First-principles data

Formula & Symmetry & Functional & r2SCAN high-frequency relative permittivity \\
\hline
Na$_{3}$LuF$_{6}$ & R3 & DFT-r2SCAN & 1.92 \\